Computed values

formula & symmetry & case & method & remark & result \\
\hline
a-SiO$_2$ bearing 4.1 Si–CH$_3$ groups per nm² & - & one impact of a neutral 25 eV H atom, incident along the normal, on a line that passes 0.98 Å from H 1.2 Å above the top and 1.54 Å from H 1.4 Å above the top, slab at 0 K, at the moment of the greatest force on the projectile & DFT-r2SCAN & not checked against measurements; one trajectory, not a mean; a learned potential made the glass & potential energy (relative to the slab at rest and the projectile far away) 10.67 eV \\
product complex of the gas-phase ligand exchange Mo((CH3)3CN)2Cl2 + AlH3 → MoH((CH3)3CN)2Cl + AlH2Cl & - & multiplicity: singlet & r²SCAN-D4//ωB97X-D3(BJ) & not checked against measurements & enthalpy at 298 K relative to the separated reactants -183.1 kJ/mol \\
Hf(C$_3$H$_2$O$_4$)$_2$(OH)$_2$²⁻ (aq) & - & octahedral, singlet, ligand bound by 4 carboxyl O; ligand, in any protonation state: malonate & ωB97M-V/SMD//B3LYP-D4 with 12 explicit outer waters & - & total intrinsic atomic orbital charge on the outer waters -0.47 e \\
PtI$_2$(ads) on Pt(111) & - & - & rev-vdW-DF2 & this method missed its lab check on binding energies & harmonic free energy of adsorption at 10 Pa (200 °C) -3.06 eV; harmonic free energy of adsorption at 10 Pa (300 °C) -2.79 eV; harmonic free energy of adsorption at 10 Pa (400 °C) -2.51 eV \\
amorphous InGaZnO$_4$ with 6.9 OH/nm² & - & reaction O-H* + O-WCl4* → (O)2WCl3* + HCl (later ligand exchange; following O-H* + WCl5 → O-WCl4* + HCl; the grafted W is bonded to one O and one OH of the surface), surface supercell of 1.16 nm² & rev-vdW-DF2//r²SCAN+rVV10 & not checked against measurements; charge probably enters the slab's conduction band, so it's sensitive to the k-mesh and method; may be largely strain; one patch of a glass that a learned potential made; other bonds change too; the initial surface has a lower form; the reference surface relaxed to a lower form; the starting fragment isn't quite the equation's & reaction energy (to the separated products) 0.19 eV \\
gaseous AlMe2(OH) & - & name: hydroxodimethylaluminium & binary-encounter-Bethe (BEB) theory on G0W0 levels//ωB97X-D3(BJ) & not checked against measurements & electron energy at the peak of the ionization cross section 72 eV \\
bixbyite In$_2$O$_3$ & Ia$\bar{3}$, #206 & substitutional beryllium impurity at the indium site, charge +1, spin 1, on the In site with 6 O at a mean 2.19 Å, about C1 symmetry, nucleus: In with 6 O at 2.14 to 2.32 Å, 2.24 Å from the atom with the most spin & DFT-HSE06 & a lower, rearranged state exists & net spin on the atom (in its Voronoi cell) -0.005 electrons; net s spin on the atom (in its PAW sphere) -0.003 electrons; net p spin on the atom (in its PAW sphere) -0.005 electrons \\
O vacancy plus added NH near the interface between amorphous HfO$_2$ and the amorphous InGaZn$_4$O$_7$ beneath it & - & z = 0.2 Å into amorphous HfO$_2$, with z = 0 at interface 1 & DFT-r2SCAN & one site in one model; shallow levels aren't counted; the passivant doesn't stay bonded at the defect; the defect moves or rebonds away from this site; a nearby site is lower; a lower state of another sort isn't counted; includes a wider rearrangement of the stack; its depth differs with its charge & stable charge with the Fermi level at the VBM of amorphous InGaZn4O7 5 e \\